Relaxed structures from a DFT study of the reaction RhF6* → RhF5* + F* on Si-terminated MnP-type RhSi(011) (axes b < a < c) precovered with 7.6 CH3 per nm²

They can include metastable forms and reference structures, such as a clean host or a free molecule. Learned potentials proposed many of the starting structures, and made any amorphous part.

A slab (C12H36Rh48Si48), relaxed in rev-vdW-DF2 with the first 48 atoms held:
144
Lattice="13.2151 0 0 -5.5688 11.9845 0 0 0 25" pbc="T T F"
Si 12.645 1.027 6
Si 5.431 1.414 6
Si 7.949 4.023 6
Si 0.735 4.41 6
Si 3.253 7.019 6
Si 9.255 7.406 6
Si -1.443 10.016 6
Si 4.559 10.403 6
Rh 10.353 0.718 6.726
Rh 1.421 2.201 6.726
Rh 5.657 3.714 6.726
Rh 9.94 5.197 6.726
Rh 0.961 6.71 6.726
Rh 5.244 8.194 6.726
Rh -3.735 9.707 6.726
Rh 0.548 11.19 6.726
Rh 3.475 0.243 6.992
Rh 7.711 1.756 6.992
Rh -1.221 3.239 6.992
Rh 3.015 4.752 6.992
Rh 7.298 6.235 6.992
Rh -1.681 7.748 6.992
Rh 2.602 9.231 6.992
Rh 6.838 10.744 6.992
Si 3.701 2.543 7.718
Si 9.702 2.93 7.718
Si -0.995 5.539 7.718
Si 5.006 5.926 7.718
Si 7.524 8.535 7.718
Si 0.31 8.922 7.718
Si 2.828 11.531 7.718
Si -4.386 11.918 7.718
Si 0.161 2.173 8.795
Si 6.162 2.559 8.795
Si 8.68 5.169 8.795
Si 1.466 5.556 8.795
Si 3.984 8.165 8.795
Si -3.23 8.552 8.795
Si -0.712 11.161 8.795
Si 5.289 11.548 8.795
Rh 6.848 0.35 9.521
Rh 11.084 1.863 9.521
Rh 2.152 3.346 9.521
Rh 6.388 4.859 9.521
Rh -2.544 6.343 9.521
Rh 1.692 7.856 9.521
Rh 5.975 9.339 9.521
Rh -3.004 10.852 9.521
Rh -0.464 4.385 9.708
Rh 3.745 5.915 9.71
Rh 3.345 10.371 9.748
Rh 4.226 1.385 9.752
Rh 8.429 2.913 9.755
Rh 8.032 7.377 9.756
Rh -0.962 8.906 9.773
Rh 7.593 11.959 9.766
Si 10.463 4.056 10.421
Si -0.295 6.684 10.437
Si 9.101 0.714 10.479
Si 1.969 1.098 10.498
Si 4.415 3.711 10.459
Si 5.757 7.066 10.502
Si 8.226 9.719 10.47
Si 1.062 10.08 10.467
Si 5.655 0.406 11.635
Si 9.397 6.423 11.61
Si 2.295 6.701 11.579
Si 11.615 0.772 11.695
Si 0.964 3.371 11.704
Si 6.911 3.831 11.665
Si 4.795 9.411 11.666
Si -2.5 9.795 11.679
Rh -1.377 3.117 12.155
Rh 2.991 4.53 12.17
Rh 6.798 10.553 12.178
Rh 3.369 0.083 12.33
Rh 7.604 1.604 12.339
Rh 2.489 9.055 12.258
Rh 4.986 2.606 12.409
Rh 9.208 4.095 12.378
Rh 0.279 5.609 12.447
Rh 7.173 6.102 12.405
Rh 4.507 7.12 12.439
Rh -1.82 7.565 12.38
Rh 8.775 8.603 12.423
Rh -0.174 10.117 12.438
Rh 4.079 11.586 12.42
Rh 0.616 1.067 12.491
Si -2.002 5.226 12.935
Si 0.507 7.907 12.861
Si 9.882 1.907 13.277
Si 2.712 2.299 13.302
Si 5.118 4.937 13.323
Si 6.483 8.366 13.298
Si -4.278 10.899 13.347
Si 1.853 11.257 13.298
C 6.945 2.131 14.327
H 3.51 7.334 14.305
C 2.901 8.271 14.269
C -1.422 11.613 14.3
C 7.888 5.834 14.435
H -1.004 10.588 14.445
C -0.02 1.505 14.51
H 5.857 2.005 14.505
H 7.188 3.176 14.525
H 8.931 6.151 14.523
C -2.302 7.809 14.484
H 4.932 0.339 14.558
H 12.283 0.918 14.655
H -0.224 2.572 14.666
H -3.387 7.855 14.655
H 7.827 4.791 14.767
H 1.994 7.992 14.839
H -1.858 8.753 14.816
H 3.434 9.053 14.816
H -2.228 11.696 15.028
H 7.464 1.504 15.054
H 7.284 6.436 15.12
H -1.892 6.985 15.085
H 0.737 1.171 15.215
C 10.036 2.05 15.173
C 2.786 2.469 15.196
C 5.007 4.96 15.228
C 6.167 8.631 15.163
C -4.32 10.664 15.239
C 1.76 11.1 15.203
H 5.743 9.641 15.287
H 11.011 2.468 15.45
H 3.814 2.728 15.476
H 9.263 2.752 15.522
H 2.124 3.281 15.534
H 3.939 4.942 15.485
H 1.453 10.079 15.463
H 7.83 10.643 15.509
H 5.442 5.878 15.641
H 5.457 7.907 15.585
H -3.863 9.716 15.55
H 2.755 11.281 15.643
H 9.898 1.092 15.696
H 2.517 1.552 15.733
H 5.5 4.106 15.714
H 7.101 8.585 15.742
H 1.049 11.789 15.673
H -3.859 11.472 15.822
